| crystal | space group | case | method | remark | result |
|---|---|---|---|---|---|
| rhombohedral Sc₂HfTaRu₄ | R3̄m, no. 166 | - | DFT (r2SCAN) | - | mass density 10.94 g/cm^3; E_hull (compound itself excluded from the hull) -5 meV per atom; cohesive energy E_c 6.68 eV per atom; DOS(E_F) 0.26 per eV per atom |
| tetragonal Ni₁₁CuIn₂AlTe₂ | I4mm, no. 107 | - | DFT (r2SCAN) | - | compression modulus 125 GPa |
| rhombohedral Co₃AlSi₄ | R3̄m, no. 166 | - | DFT (r2SCAN) | - | average volume per atom 12.2 A^3/atom |
| GdPaO4 | R-3m | - | DFT (r2SCAN) | - | theoretical smallest valence-to-conduction band separation at the same k-point 3.64 eV |
| orthorhombic InGaAs₂ | Pna2₁, no. 33 | - | DFT (r2SCAN) | - | average volume per atom 25.5 A^3/atom |
| tetragonal KCu₂Si₂ | I4/mmm, no. 139 | (102)-oriented surface | DFT (r2SCAN) | - | work function φ 3.05 eV |
| rhombohedral CsC₄ | R3̄m, no. 166 | - | r2SCAN+rVV10 | - | mass density 2.65 g/cm^3; E_hull (compound itself excluded from the hull) 18 meV per atom; cohesive energy E_c 6.39 eV per atom; DOS(E_F) 0.34 per eV per atom |
| orthorhombic Cu₄CdZnGe₂O₈ | Pbcm, no. 57 | (210)-oriented surface | DFT (r2SCAN) | - | E_surf 0.77 J m⁻² |
| Fe3CuAl4 | P4/mmm | - | DFT (r2SCAN) | - | compression modulus 128 GPa |
| tetragonal RbCu₃O₄ | P4/mmm, no. 123 | (001)-oriented surface | r2SCAN+U+rVV10 | may be polar | E_surf 0.58 J m⁻² |
| orthorhombic CsNiO₂F | Cmcm, no. 63 | - | r2SCAN+U | - | average volume per atom 17.2 A^3/atom |
| Na3SF | Im-3 | - | DFT (r2SCAN) | - | mass density 2.37 g/cm^3; E_hull (compound itself excluded from the hull) 43 meV per atom; cohesive energy E_c 3.32 eV per atom |
| RbYO2 | P63/mmc | (0001) surface | band alignment in G0W0 (on r2SCAN's bands) | - | ionisation potential of the most stable crystal face from one-shot GW 3.01 eV; depth of the G0W0 quasiparticle conduction band edge below the vacuum level -3.26 eV |
| GaTi4Ge2AsO16 | Pmma | (001) surface | DFT (r2SCAN) | - | semilocal IP 8.00 eV; semilocal EA 6.20 eV |
| ZnFe2(AsO4)2(OH)2 | P21/c | - | r2SCAN+U | - | theoretical smallest valence-to-conduction band separation at the same k-point 2.96 eV |
| orthorhombic RhPdInBi | Cmcm, no. 63 | - | a learned potential, on a structure that the potential relaxed and DFT didn't | - | V_MLIP (MLIP-relaxed geometry, not DFT-relaxed) 18.55 A^3/atom; MLIP formation energy (MLIP-relaxed structure, no DFT relaxation) -0.358 eV per atom; MLIP energy above competing phases (MLIP-relaxed structure, no DFT relaxation) 83 meV per atom |